DFT results

| formula | method | remark | result |
|---|---|---|---|
| the reaction CH3N(CH3)CH2CHN(CH)CH3* → CH3N(CH3)CH2CHN(C)CH3* + H* on Al/Co-terminated CoAl(110) | rev-vdW-DF2 | not checked against measurements | ΔE$_r$ (each adsorbed species calculated separately) -0.49 eV |
| Mo(C$_2$H$_5$)F$_4$ adsorbate on Mo(110) | RPBE//rev-vdW-DF2 | the same calculation in rev-vdW-DF2 missed its lab check; some starts fell apart, so it may be short-lived | E$_{form}$ using solid Mo and CH$_4$, HF and H$_2$ gases as references -0.77 eV |